## Cd4Hg2S4TeSe (space group P1, triclinic), +3% (001) biaxial strain
PBEsol0 results
computed electronic band gap: 1.54 eV

## Zr2InN (space group R3m, rhombohedral)
HSE results
mean density of states in a window of roughly ±0.2 eV centred on E_F: 0.343 states/eV per atom
mean Fermi speed: 5.069 10⁵ m/s

## CdHgBe4S6 (space group P3m1, trigonal)
MGGAC results
hole effective mass m_h* harmonically averaged over directions: 0.840 m₀

## HfAg2 (space group P6/mmm, hexagonal)
GGA-PBEsol results
enthalpy of formation: -0.05 eV per atom

## FeCd2 (space group Cmcm, orthorhombic), fixed FeZn2 cell
r²SCAN results
remark: without LO-TO splitting
highest optical phonon frequency at Γ: 335 cm-1

## Cu2InGaS4 (space group I-4, tetragonal)
GGA-PBEsol results
computed minimum vertical band gap: 0.404 eV

## Cu2Ga3 (space group P-3m1, trigonal)
LDA (VWN) results
mean density of states in a window of roughly ±0.2 eV centred on E_F: 0.385 states/eV per atom

## LuScAu2O6 (space group P2/m, monoclinic), +4.5% (100) biaxial strain
GGA-PBEsol results
lowest zone-center optical phonon frequency (negative if imaginary): -44.92 cm-1